{"compound": "Ga2BSb3", "space_group": "P3m1", "method": "PBEsol", "calculated VBM–CBM gap [eV]": 0.00}
{"compound": "AlCoIrNi", "space_group": "Pmmm", "method": "HISS", "remark": "doubtful: it relaxed to a cell whose proportions differ from the given one's by over 8%", "calculated VBM–CBM gap [eV]": 0.00}